Computed values

| formula | case | method | remark | result |
|---|---|---|---|---|
| Sn on Ga's site with added H near the interface of amorphous Al2O3 on β-Ga2O3(-201) | 7.0 Å into the β-Ga2O3 from interface 1 | HISS | one site in one model; its depth differs with its charge; not checked against measurements | passivation reaction energy (negative if exothermic) exchanging atoms with H2 molecules (Fermi level at mid-gap of β-Ga2O3) -0.53 eV |
| H-decorated V_Ga near the Al2O3/GaN(0001) interface | 3.4 Å into the GaN from interface 1, the Ga face, (0001), of GaN against Al2O3 | HSE06 | one site in one model; the defect moves or rebonds away from this site; includes a wider rearrangement of the stack; not checked against measurements | passivation reaction energy (negative if exothermic) exchanging atoms with H2 molecules (Fermi level at mid-gap of GaN) -1.71 eV |
| B_C–H complex near the interface between SiO2 and the polar faces of 4H-SiC | 3.8 Å into the 4H-SiC from interface 1, the Si face, (0001), of 4H-SiC against SiO2 | r2SCAN | one site in one model; not checked against measurements | passivation reaction energy (negative if exothermic) exchanging atoms with H2 molecules (Fermi level at mid-gap of 4H-SiC) 0.63 eV |
| Al on Zn's site with added H near the interface of amorphous Al2O3 on ZnO(11-20) | 2.3 Å into the ZnO from interface 1 | HSE06 | one site in one model; not checked against measurements | passivation reaction energy (negative if exothermic) exchanging atoms with H2 molecules (Fermi level at mid-gap of ZnO) -0.82 eV |